Computed values

According to DFT (PBEsol), NbMnGa (space group I4mm) has a DOS within ~0.2 eV of E_F of 1.111 states/eV per atom, a Fermi velocity averaged over the Fermi surface of 1.926 10⁵ m/s, an electron spin polarization in an energy window around E_F of -3.34 %, a G_Hill of 52.08 GPa, a modulus of elasticity (Hill average) of 142.6 GPa and a C11 of 259.9 GPa.
At the r2SCAN meta-GGA level, In4S5Te (space group C2/m) shows an average volume per atom of 24.7 Å3/atom.
According to revTPSS, LaScS3 (space group Cmcm) (remark: doubtful: it includes the strain energy of another functional's geometry) has a formation energy per atom of -2.17 eV per atom.
At the DFT (PBEsol) level, YZn2Al (space group Amm2) shows an intrinsic resistivity at 300 K of 35.1 μΩ cm.
At the MACE-MPA-0 (machine-learned potential) level, Pt4Pd6LiAg (space group I4/mmm) shows a G_Hill of 52.29 GPa, a modulus of elasticity (Hill average) of 140.7 GPa, a C11 of 193.6 GPa, a C12 of 140.1 GPa, a C13 of 127.5 GPa and a C33 of 185.6 GPa.
According to r²SCAN+rVV10, CuAu-ordered CuAlSe2 (space group P-4m2) has a cell parameter a of 3.868 Å, a lattice parameter c of 5.690 Å, a ρ of 4.846 g/cm^3 and an average distance from each atom to its closest neighbor of 2.458 Å. Experiment gives CuAlSe2 (chalcopyrite, I-42d) a density of 4.7 g/cm³.
According to PET-OMat-S (machine-learned potential), Ag2ZnTiTe4 (space group I-4) (remark: without LO-TO splitting) has a highest optical phonon frequency at Γ of 260 cm^-1.
According to AM05, Mg5Y3 (space group I4/mmm) (on the lattice of Mg5Sc3) has a calculated band-gap energy of 0.00 eV.
At the BEEF-vdW level, 2H-TaS2 (uniaxial ε_[11-20] = +3%, ε_⊥ = 0) shows a DOS within ~0.2 eV of E_F of 0.846 states/eV per atom, a ΔE vs. the undeformed cell of 9.746 meV per atom and a uniaxial tensile stress (negative in compression) of 4.889 GPa.
At the vdW-DF-cx level, Hf2CN4 (space group P-3m1) (+1% [0001] uniaxial strain) shows an average volume per atom of 12.3 Å3/atom.
At the PET-OMat-S+D3(BJ) (machine-learned potential) level, LiCuGa2Se2S2 (space group C2) shows a lowest zone-centre optic mode frequency (negative when imaginary) of 68.32 cm^-1.
At the HSE06 hybrid DFT level, SrAgNiZn (space group R3m) (remark: doubtful: it includes the strain energy of another functional's geometry) shows a formation energy per atom of -0.07 eV per atom.